Simulation summary

r²SCAN+rVV10 predicts that Ni(111) with adsorbed H2O and no other surface species or termination layer (molecularly adsorbed at 1.20 per nm²) has a shortest bond from adsorbate O to surface Ni of 2.11 Å and a largest change in O-H bond length on adsorption of 0.008 Å.